Computed values

amorphous SiO2 with 4.1 OH per nm², carrying the product of O-H* + Ru(acac)2(CO)2 → O-Ru(acac)(CO)2* + Hacac, reaction Ru(acac)(CO)2* + H2 → RuH(CO)2* + Hacac, 1.45 nm² cell, gas at 10 Pa
functional: transition-state theory on ωB97M-V//r2SCAN+rVV10
remark: not checked against measurements; one patch of a glass that a learned potential made; the precursor's own reaction is doubtful; the slab has a lower form
log₁₀ of the net reaction rate per surface site (s⁻¹) at 150 °C, side reactions ignored: -1.2
log₁₀ of the net reaction rate per surface site (s⁻¹) at 250 °C, side reactions ignored: -0.4
log₁₀ of the net reaction rate per surface site (s⁻¹) at 350 °C, side reactions ignored: 0.0
log₁₀ of the net reaction rate per surface site (s⁻¹) at 450 °C, side reactions ignored: 0.3

amorphous HfO2 with 6.7×10¹⁴ OH/cm², reaction Mo(cht)(CO)3 → Mo(cht)(CO)2* + CO (Mo(cht)(CO)3 = tricarbonyl(cycloheptatriene)molybdenum), 1.19 nm² cell, gas at 10 Pa
functional: transition-state theory on optB88-vdW//r2SCAN+rVV10
remark: not checked against measurements; one patch of a glass that a learned potential made
k_B T² d ln k_des/dT for the gaseous product at 250 °C: 0.20 eV
log10[k_des(product) (s⁻¹)] at 250 °C: 12.0

clean TiN(100) surface, reaction Ru(tmm)(CO)3 → Ru(tmm)(CO)2* + CO* (Ru(tmm)(CO)3 = tricarbonyl(trimethylenemethane)ruthenium) at a full inhibitor layer of imidazole (bound by imidazole → C3H3N2* + ½ H2; 3.9 per nm²), 1.78 nm² cell, gas at 10 Pa
functional: transition-state theory on optB88-vdW//r2SCAN+rVV10
remark: not checked against measurements; from a constrained structure, not a true saddle; other bonds change too; the inhibitors move aside, over an unknown barrier; the product can fall back, so it assumes a further step that takes 1 s; with estimated vibrations
log₁₀ of the net reaction rate per surface site (s⁻¹) at 150 °C, side reactions ignored: -22.7
log₁₀ of the net reaction rate per surface site (s⁻¹) at 250 °C, side reactions ignored: -20.9
log₁₀ of the net reaction rate per surface site (s⁻¹) at 350 °C, side reactions ignored: -19.7

bare Ru(0001), tris(tert-butoxy)(hydroxy)silane adsorbed on a full inhibitor layer of aniline (bound by aniline → C6H6N* + ½ H2; 1.9 per nm²), less one molecule per cell,, 1.57 nm² cell, gas at 10 Pa
functional: transition-state theory on r2SCAN+rVV10
remark: not checked against measurements; with estimated vibrations
log10 of the fractional coverage of physisorbed or chemisorbed intact molecules in equilibrium with the gas at 250 °C, not counting reactions: 0.0

Cu(100) (clean surface), reaction Ru(tmm)(CO)3 → Ru(tmm)(CO)2* + CO* (Ru(tmm)(CO)3 = tricarbonyl(trimethylenemethane)ruthenium) at a full inhibitor layer of (dimethylamino)trimethylsilane (bound by SiMe3(NMe2) → SiC5H14N* + ½ H2; 2.0 per nm²), 1.01 nm² cell, gas at 10 Pa
functional: transition-state theory on optB88-vdW//r2SCAN+rVV10
remark: not checked against measurements; the product can fall back, so it assumes a further step that takes 1 s; with estimated vibrations
log₁₀ of the net reaction rate per surface site (s⁻¹) at 150 °C, side reactions ignored: -19.8
log₁₀ of the net reaction rate per surface site (s⁻¹) at 250 °C, side reactions ignored: -18.5
log₁₀ of the net reaction rate per surface site (s⁻¹) at 350 °C, side reactions ignored: -17.6

Mo(110) (clean surface), reaction [O]* + MoO2Cl2 → Cl* + [O]MoO2Cl* at a full inhibitor layer of CF3COOH (bound by CF3COOH → C2OF3* + O* + ½ H2; 3.9 per nm²), 1.54 nm² cell
functional: rev-vdW-DF2//r2SCAN+rVV10
remark: not checked against measurements; what leaves is a radical
reaction energy from the separated reactants to the separated products: 3.54 eV

bare W(110), reaction [C4H9S]* + MoOCl4 → Cl* + [C4H9S]MoOCl3* at a full inhibitor layer of butanethiol (bound by BuSH → C4H9S* + ½ H2; 6.1 per nm²), 1.48 nm² cell, gas at 10 Pa
functional: transition-state theory on rev-vdW-DF2//r2SCAN+rVV10
remark: not checked against measurements; each molecule is taken to wait as the bound ion; from a constrained structure, not a true saddle; the adsorbed precursor is ionized, so this holds only at about one per cell; the top may be a constrained point on the way into the layer; with estimated vibrations
lg(k/s⁻¹) for the reaction starting from the adsorbed state, 400 °C: -12.1

amorphous Si3N4 surface with 4.3 NH2 nm⁻² and 4.3 NH nm⁻², bis(ethylcyclopentadienyl)ruthenium adsorbed on a full inhibitor layer of pinacolborane (bound by HBpin + H* → BC6H12O2* + H2; 1.7 per nm²), 1.16 nm² cell, gas at 10 Pa
functional: transition-state theory on r2SCAN+rVV10
remark: not checked against measurements; one patch of a glass that a learned potential made; the slab has a lower form; with estimated vibrations
log10 of the fractional coverage of physisorbed or chemisorbed intact molecules in equilibrium with the gas at 250 °C, not counting reactions: -8.1